Simulation summary

When the reaction Ta(NMe2)5 → C10H29N5Ta* + H* (by C-H scission; Ta(NMe2)5 = pentakis(dimethylamido)tantalum) at a full inhibitor layer of butanethiol (bound by BuSH → C4H9S* + ½ H2; 5.7 per nm²), less one molecule per cell, on bare Ru(0001) (1.57 nm² cell, gas at 10 Pa) is calculated with transition-state theory on rev-vdW-DF2//r²SCAN+rVV10 (remark: not checked against measurements; from a constrained structure, not a true saddle; the final products' energy is unknown; with estimated vibrations), the log10 of the site-normalized net reaction rate in s⁻¹ at 150 °C, with competing channels neglected is -53.6, the log10 of the site-normalized net reaction rate in s⁻¹ at 250 °C, with competing channels neglected is -44.6 and the log10 of the site-normalized net reaction rate in s⁻¹ at 350 °C, with competing channels neglected is -38.4.
We ran LC-ωPBE-D3(BJ)/SMD//B3LYP-D4 with no outer waters on the aqueous conversion of [MoO2F(OH)(H2O)2] (distorted octahedral, singlet) to [MoO2F(OH)] (tetrahedral, singlet) (balanced by liquid water) (remark: not checked against measurements) and found that its standard Gibbs free energy change at 25 °C is 1.9 kJ/mol.